Calculated properties

sulphur (P3_221, No. 154), substitutional selenium dopant (Se_S), 1 in 27
functional: PBE+D3(BJ)
calculated widest gap near the Fermi level: 2.332 eV
calculated gap between filled and empty levels: 2.332 eV
experiment: undoped S (Fddd): band gap = 2.6 eV (300 K)